Compound  Case  Functional  Remark  Result
α-cristobalite SiO$_{2}$(101) surface with 4.9 single silanol groups per nm²  band of the O-H stretch of OH bonded to Si (one mode per cell) at the reacting site after the step O-H* + HfCp2Cl2 → O-Hf(C5H5)2Cl* + HCl, cell covering 1.6 square nanometres  r2SCAN+rVV10  the product may have lower forms  bond length averaged over the stretching bonds 0.962 Å; Cartesian IFC between the bonded atoms in the bond direction 49.7 eV/Å²
β-Si$_{3}$N$_{4}$(0001) with NH$_{2}$ and NH coverages of 6.0 and 6.0 nm⁻²  band of the Si-N stretch of NH2 bonded to Si (3 modes per cell) at the reacting site before the step N-H* + SiPh(OMe)3 → N-SiPh(OMe)2* + MeOH, cell covering 1.5 square nanometres  DFT-PBEsol  -  bond length averaged over the stretching bonds 1.732 Å